Calculated properties

r2SCAN+rVV10 run on densified amorphous SiO2, one Xe atom, at one cell's bottleneck, in a ring of 9 Si and 9 O atoms, centred 1.64 Å from the nearest atom of the undisturbed glass, closest contact Xe to O 2.68 Å (remark: not checked against measurements; the glass is a bond-switching model) finished: permeation barrier (highest point on the lowest-barrier path through the glass, relative to the free gas) = 4.49 eV, energy barrier for diffusion along the easiest path through the glass (highest point minus lowest-energy site) = 3.71 eV, ΔE_ZPE for the barrier to permeation = 0.02 eV
r2SCAN+rVV10 run on porous carbon-doped oxide (SiCOH) with a methyl-to-silicon ratio of 2:3 (Si27C18O45H54 supercell), one Kr atom, bottleneck geometry for a single cell: centre to nearest atom of the empty glass 2.64 Å, shortest guest–glass separation Kr···H 2.87 Å (remark: not checked against measurements; the glass is a bond-switching model; a lower path may be missing; the top is approximate, as no saddle converged) finished: permeation barrier (highest point on the lowest-barrier path through the glass, relative to the free gas) = -0.11 eV, energy barrier for diffusion along the easiest path through the glass (highest point minus lowest-energy site) = 0.11 eV, ΔE_ZPE for the barrier to permeation = 0.01 eV